Simulation summary

Formula, System, Method, Result
water-solvated [GeF(OH)(H2O)2] complex, "SS-4 geometry, singlet spin state", ωB97M-V/SMD//B3LYP-D4 with no outer waters, intrinsic atomic orbital charge on Ge 0.92 e; intrinsic atomic orbital charge on the F ligand -0.64 e; mean intrinsic atomic orbital charge per water ligand 0.12 e; intrinsic atomic orbital charge on the hydroxide ligand -0.52 e; intrinsic atomic orbital charge on the most positive H 0.423 e
GeCl2(OH)⁻ (aq), "TPY-3 geometry, singlet spin state", ωB97M-V/SMD//B3LYP-D4 with no outer waters, intrinsic atomic orbital charge on Ge 0.61 e; mean intrinsic atomic orbital charge per Cl ligand -0.54 e; intrinsic atomic orbital charge on the hydroxide ligand -0.53 e; intrinsic atomic orbital charge on the most positive H 0.381 e